DFT results

- Bi (P4/nmm): PBE mass per unit volume 9.953 g/cm3, average nearest-neighbour interatomic distance 3.275 Å, lattice parameter along the a axis 4.610 Å, lattice constant c 3.281 Å, minimum distance from Bi to any other atom 3.275 Å; vs observed: Bi (rhombohedral, R-3m): density = 9.8 g/cm³ (298 K)